{"formula": "gas-phase EI fragmentation XeF3 + e⁻ → [XeF2]⁺ + F + 2e⁻", "xc": "B2GP-PLYP-D3(BJ)//ωB97X-D3(BJ)", "remark": "not checked against measurements", "thermochemical threshold energy at 0 K [eV]": 12.46}
{"formula": "the gas-phase dissociative ionization e⁻ + ZrF(OH)2 → Zr(OH)2⁺ + F + 2 e⁻", "xc": "CCSD(T)//ωB97X-D3(BJ)", "remark": "not checked against measurements", "thermochemical threshold energy at 0 K [eV]": 13.16}
{"formula": "the gas-phase dissociative electron attachment e⁻ + Mg(O2CH)2 → Mg(O2CH) + O2CH⁻", "xc": "B2GP-PLYP-D3(BJ)//ωB97X-D3(BJ)", "remark": "not checked against measurements", "thermochemical threshold energy at 0 K [eV]": 2.14}
{"formula": "reaction CBr3(g) + e⁻ → CBr2(g) + Br⁻(g)", "xc": "CCSD(T)//ωB97X-D3(BJ)", "remark": "not checked against measurements", "thermochemical threshold energy at 0 K [eV]": -1.04}
{"formula": "reaction GeFBr2(g) + e⁻ → GeBr2(g) + F⁻(g)", "xc": "r²SCAN-D4//ωB97X-D3(BJ)", "remark": "not checked against measurements", "thermochemical threshold energy at 0 K [eV]": 0.14}
{"formula": "electron attachment to an isolated Si3H8 molecule with dissociation into neutral Si2H5 and the SiH3⁻ anion", "xc": "PBE0-D3(BJ)//ωB97X-D3(BJ)", "remark": "not checked against measurements", "thermochemical threshold energy at 0 K [eV]": 1.80}
{"formula": "gas-phase dissociative electron attachment e⁻ + Mo(MeCp)2 → Mo(MeCp)⁻ + MeCp", "xc": "PBE0-D3(BJ)//ωB97X-D3(BJ)", "remark": "not checked against measurements", "thermochemical threshold energy at 0 K [eV]": 4.41}
{"formula": "gas-phase dissociative ionization e⁻ + Hdmae → NMe2⁺ + CH2CH2OH + 2 e⁻", "case": "parent molecule: 2-dimethylaminoethanol", "xc": "B2GP-PLYP-D3(BJ)//ωB97X-D3(BJ)", "remark": "this method's mean absolute error is over its lab check's limit; a ground state's spin is unsure; the ion is taken intact, though it has a lower isomer", "thermochemical threshold energy at 0 K [eV]": 12.13}
{"formula": "gas-phase dissociative ionization e⁻ + 1-C4H8 → C2H5⁺ + C2H3 + 2 e⁻", "case": "parent molecule: 1-butene", "xc": "B2GP-PLYP-D3(BJ)//ωB97X-D3(BJ)", "remark": "this method's mean absolute error is over its lab check's limit", "thermochemical threshold energy at 0 K [eV]": 12.26}
{"formula": "gas-phase dissociative ionization e⁻ + Se(NMe2) → Se⁺ + NMe2 + 2 e⁻", "xc": "CCSD(T)//ωB97X-D3(BJ)", "remark": "not checked against measurements", "thermochemical threshold energy at 0 K [eV]": 12.04}
{"formula": "electron-impact ion-pair formation from gas-phase AlH(OH2) giving Al(OH2)⁺ and H⁻", "xc": "CCSD(T)//ωB97X-D3(BJ)", "remark": "not checked against measurements; a structure keeps a stray imaginary mode", "thermochemical threshold energy at 0 K [eV]": 7.48}
{"formula": "gas-phase ion-pair formation e⁻ + 1-C4F8 → C2F5⁺ + C2F3⁻ + e⁻", "case": "parent molecule: octafluoro-1-butene", "xc": "r²SCAN-D4//ωB97X-D3(BJ)", "remark": "not checked against measurements", "thermochemical threshold energy at 0 K [eV]": 11.44}
{"formula": "reaction SnCl2Br2(g) + e⁻ → SnCl2Br(g) + Br⁻(g)", "xc": "B2GP-PLYP-D3(BJ)//ωB97X-D3(BJ)", "remark": "not checked against measurements", "thermochemical threshold energy at 0 K [eV]": -0.26}
{"formula": "dissociative (e,2e) reaction of gas-phase IrH(PF3)3 leading to neutral Ir(PF3)3 and the H⁺ ion", "xc": "ωB97M-V//ωB97X-D3(BJ)", "remark": "not checked against measurements", "thermochemical threshold energy at 0 K [eV]": 16.98}
{"formula": "gas-phase dissociative ionization e⁻ + Sb(OMe) → Sb⁺ + OCH3 + 2 e⁻", "xc": "ωB97M-V//ωB97X-D3(BJ)", "remark": "not checked against measurements; an atom's spin-orbit lowering may be too small", "thermochemical threshold energy at 0 K [eV]": 11.04}
{"formula": "gas-phase dissociative electron attachment e⁻ + B(vinyl)Cl2 → B(vinyl)Cl + Cl⁻", "xc": "PBE0-D3(BJ)//ωB97X-D3(BJ)", "remark": "not checked against measurements", "thermochemical threshold energy at 0 K [eV]": 1.62}
{"formula": "the gas-phase dissociative ionization e⁻ + Mo(O)MeCl → MoMeCl + O⁺ + 2 e⁻", "xc": "r²SCAN-D4//ωB97X-D3(BJ)", "remark": "not checked against measurements", "thermochemical threshold energy at 0 K [eV]": 20.42}
{"formula": "gas-phase ion-pair formation e⁻ + GaMe3(NH3) → GaMe2(NH3)⁺ + CH3⁻ + e⁻", "xc": "r²SCAN-D4//ωB97X-D3(BJ)", "remark": "not checked against measurements", "thermochemical threshold energy at 0 K [eV]": 8.19}
{"formula": "gas-phase EI fragmentation ClCO + e⁻ → [CO]⁺ + Cl + 2e⁻", "xc": "ωB97M-V//ωB97X-D3(BJ)", "remark": "not checked against measurements", "thermochemical threshold energy at 0 K [eV]": 14.51}
{"formula": "gas-phase EI fragmentation TaCl4(OH) + e⁻ → [TaCl3(OH)]⁺ + Cl + 2e⁻", "xc": "ωB97M-V//ωB97X-D3(BJ)", "remark": "not checked against measurements", "thermochemical threshold energy at 0 K [eV]": 10.53}
{"formula": "dissociative ionization of gaseous VO2(OH) to VO2⁺ + OH + 2e⁻ by electron impact", "xc": "CCSD(T)//ωB97X-D3(BJ)", "remark": "not checked against measurements; some of this molecule's thresholds have a large triples correction", "thermochemical threshold energy at 0 K [eV]": 13.17}
{"formula": "gas-phase EI fragmentation NiOBr + e⁻ → [NiBr]⁺ + O + 2e⁻", "xc": "ωB97M-V//ωB97X-D3(BJ)", "remark": "not checked against measurements; unsure, as CCSD(T) disagrees; a ground state's spin is unsure", "thermochemical threshold energy at 0 K [eV]": 12.14}
{"formula": "gas-phase dissociative ionization e⁻ + MoO2Cl2(SMe2) → MoO2Cl(SMe2)⁺ + Cl + 2 e⁻", "xc": "r²SCAN-D4//ωB97X-D3(BJ)", "remark": "not checked against measurements", "thermochemical threshold energy at 0 K [eV]": 10.63}
{"formula": "electron-impact ion-pair formation from gas-phase CFClBr giving CFCl⁺ and Br⁻", "xc": "CCSD(T)//ωB97X-D3(BJ)", "remark": "not checked against measurements", "thermochemical threshold energy at 0 K [eV]": 8.67}